Simulation summary

Within DFT-PBEsol, cubic ZrNi4Ga (space group No. 216) (remark: without LO-TO splitting) is found to have a highest zone-center phonon of 391 cm⁻¹.
Within HISS, orthorhombic Na2GeCl4 (space group No. 65) is found to have a bulk modulus of 17 GPa.
rhombohedral CoPt2NiSi2 (space group No. 160) was studied in DFT (r2SCAN), where its formation energy equals -0.48 eV per atom.
Within MACE-MPA-0 (machine-learned potential), alpha-V2O5 (space group No. 59) (under uniaxial strain of +4.5% in the [010] direction, other dimensions fixed) (remark: doubtful: it relaxed to a cell whose proportions differ from the given one's by over 8%) is found to have an energy relative to the unstrained cell of 12.59 meV/atom and a uniaxial stress, positive in tension of 6.191 GPa.
AgCuHgSnTe4 (space group I-4) (at 8 GPa) was studied in hybrid DFT (HSE06), where its volume equals 28.2 Å³ per atom.
Within DFT-PBEsol, rhombohedral AlB4P5 (space group No. 160) is found to have a lowest optical phonon at the zone centre (negative if imaginary) of 89.52 cm⁻¹.
CuInBi (space group P63mc) was studied in MS-B86bl, where its volume equals 23.7 Å³ per atom.
tetragonal MoRu2Ni2 (space group No. 107) (under +3% shear between [001] and [110]) was studied in PET-OMat-S (machine-learned potential), where its energy relative to the unstrained cell equals 5.827 meV/atom and its shear stress equals 4.755 GPa.
tetragonal In4Sn2SeS (space group No. 82) was studied in BEEF-vdW, where its highest zone-centre vibration of the computed cell equals 190.3 cm⁻¹ and its energy of mixing from In2SnSe and In2SnS in the I-42d structure equals 0.986 meV/atom.
Within DD-PBE0, FrScSe2 (space group P63/mmc) is found to have a calculated smallest direct gap of 2.696 eV.
orthorhombic Ba4Li3AgP4 (space group No. 44) was studied in DFT (r2SCAN), where its hole mass (harmonic mean over directions) equals 0.350 m_e, its highest zone-centre vibration of the computed cell equals 365.6 cm⁻¹ and its energy of mixing from BaAgP and BaLiP in the P63/mmc structure equals -0.163 meV/atom.
Within hybrid DFT (HSE06), rhombohedral Na3Ag3Sb2 (space group No. 166) (uniaxially strained by +1% along [0001]) is found to have a volume of 26.7 Å³ per atom.
Within DFT-PBEsol, tetragonal PtNi2Ga (space group No. 123) is found to have a lowest optical phonon at the zone centre (negative if imaginary) of 115.7 cm⁻¹.
monoclinic Sn4Te4SSe3 (space group No. 8) was studied in HSE06+D3(BJ), where its calculated band gap equals 0.00 eV.
Within LDA+U, rhombohedral NiSnO3 (space group No. 148) is found to have a magnetic moment of 0.40 μB per atom.
Within DFT (LDA), orthorhombic YGaAl3N5 (space group No. 44) (+1% isotropic strain within the (100) plane) is found to have a calculated smallest direct gap of 2.059 eV.
rhombohedral NaMoCl6 (space group No. 148) was studied in PET-OMat-S (machine-learned potential), where its lowest optical phonon at the zone centre (negative if imaginary) equals 52.80 cm⁻¹.
tetragonal ZnGdPtGe2 (space group No. 119) was studied in DFT-PBEsol, where its lowest optical phonon at the zone centre (negative if imaginary) equals 20.16 cm⁻¹.
ilmenite-type CaPbO3 (space group No. 148) was studied in DFT-PBEsol, where its formation energy equals -1.84 eV per atom.
Within DFT (r2SCAN), beta-ZrSi (space group No. 63) (ε_biax = +3% in the (010) plane, all other strains zero) (remark: doubtful) is found to have a mean Fermi velocity of 4.191 10⁵ m/s.
ZnMoO4 (space group P21/c) was studied in HISS, where its calculated band gap equals 6.83 eV. As measured, ZnMoO4 (wolframite, P2/c) has a band gap of 3.22 eV.
Mn2CoZn (space group P4mm) (+1.5% biaxial strain in the (100) plane, other dimensions held) was studied in DFT (r2SCAN), where its lowest optical phonon at the zone centre (negative if imaginary) equals 149.6 cm⁻¹.
Within RS-DDH, monoclinic NaAlSe2 (space group No. 5) is found to have a calculated smallest direct gap of 5.084 eV.
Within DFT-PBEsol, VMnSi2 (space group F-43m) is found to have a magnetic moment of 0.19 μB per atom.
Within DFT (LDA), GaSeF (space group C2/m) (remark: doubtful: it includes the strain energy of another functional's geometry) is found to have a formation energy of -1.46 eV per atom.
trigonal Sr3Ga3Ge2SbO14 (space group No. 150) was studied in MACE-MPA-0 (machine-learned potential), where its formation energy equals -2.33 eV per atom.
rhombohedral PbSnS2 (space group No. 166) (+1.5% isotropic strain within the (0001) plane) was studied in DFT-PBEsol, where its lowest optical phonon at the zone centre (negative if imaginary) equals 18.30 cm⁻¹.
Within DFT (r2SCAN), rhombohedral Fe5Al2 (space group No. 166) is found to have a magnetic moment of 1.74 μB per atom.
tetragonal ordered BeSe0.4Te0.6 (space group No. 119) was studied in sX-LDA, where its volume equals 19.4 Å³ per atom.
Within rev-vdW-DF2, tetragonal Rh3CuNi4 (space group No. 123) is found to have a formation energy of 0.05 eV per atom.
hexagonal Mn2Ge (space group No. 194) (+1% isotropic strain within the (0001) plane) was studied in hybrid DFT (HSE06) (remark: doubtful; without LO-TO splitting), where its highest zone-center phonon equals 210 cm⁻¹.
Within DFT (r2SCAN), monoclinic Ti2NbC (space group No. 12) (remark: without LO-TO splitting) is found to have a highest zone-center phonon of 644 cm⁻¹.